We ran harmonic transition-state theory on r²SCAN+rVV10//rev-vdW-DF2 on the surface reaction RuOF4_ads → RuOF3_ads + F_ads on Ru(0001) with 13.8 × 10¹⁴ cm⁻² of preadsorbed Al (slab area 1.02 × 10⁻¹⁴ cm² per cell) (remark: the same calculation in rev-vdW-DF2 missed its lab check on clean surfaces' barriers; may be too fast, as any rise to the separated fragments isn't counted; further bonds break past the saddle) and found that its log10 of the reaction probability per collision from the gas (300 °C) is 0.0. We ran harmonic transition-state theory on RPBE//rev-vdW-DF2 on the reaction Mo((CH3)3CN)2(N(CH3)2)2* → Mo((CH3)3CN)2(N(CH3)2)* + N(CH3)2* on Mo(110) precovered with 5.7 CH3 per nm² (slab area 1.75 × 10⁻¹⁴ cm² per cell) (remark: the saddle has no imaginary mode on a rigid slab; getting through the layer probably has a higher barrier; may be too fast, as any rise to the separated fragments isn't counted) and found that its log10 of the reaction probability per collision from the gas (300 °C, if the layer doesn't block it) is -56.6.